First-principles data

In-Ga-Zn oxide (amorphous, 1:3:2 metal atomic ratio), Ga atom (bonded to 5 O at 1.85 to 2.16 Å), non-defective cell, melt-quench realization 8 by r²SCAN with semicore states (remark: such values missed their lab check; a learned potential made the glass) -> ⁷¹Ga quadrupole coupling C_Q (eQV_zz/h) 18.4 MHz
In-Ga-Zn oxide (amorphous, 1:3:6 metal atomic ratio), Ga atom (bonded to 4 O; 3.26 Å from the defect) at an O vacancy (charge +2; the missing O was bonded to 2 Ga and 1 Zn; nearest metals Ga at 1.6 Å, Ga at 2.0 Å, Zn at 2.4 Å, Ga at 3.3 Å and Zn at 3.3 Å) by LAK on r²SCAN geometries (remark: such values missed their lab check; a learned potential made the glass; includes a lasting rearrangement of the glass; the sign means little, as η is near 1) -> ⁷¹Ga quadrupole coupling C_Q (eQV_zz/h) 15.7 MHz